alpha-Al$_2$O$_3$ [R$\bar{3}$c, rhombohedral], (H$_{\mathrm{i}}$ + V$_{\mathrm{Al}}$) complex, charge -1, spin 1/2, about C1 symmetry, nucleus: Al with 6 O at 1.84 to 1.99 Å, 1.87 Å from the atom with the most spin; HSE06 hybrid DFT (remark: the isotropic part lacks core polarization); isotropic ²⁷Al HFCC -19.4 MHz; axial part b of the aluminum-27 hyperfine interaction (A∥ = A$_{iso}$ + 2b) 1.30 MHz
AlN, V$_{\mathrm{N}}$, charge 0, spin 1/2, about Cs symmetry, nucleus: Al with 4 N at 1.88 to 1.89 Å, 3.05 Å from the atom with the most spin; PBEsol on HSE06 geometries (remark: the isotropic part lacks core polarization); isotropic ²⁷Al HFCC 22.6 MHz; axial part b of the aluminum-27 hyperfine interaction (A∥ = A$_{iso}$ + 2b) 1.69 MHz